Computed values

* hexagonal lithium cadmium borate, neutral Cd vacancy, 36 atoms per supercell: HISS (remark: doubtful: a hybrid seldom loses a moment, so this one has probably kept a false state from its start) calculated widest band gap in the vicinity of the Fermi level 3.027 eV, calculated E_LUMO − E_HOMO 0.687 eV, total spin moment per cell 0.000 μB, largest local magnetic moment (spin contribution) 0.579 μB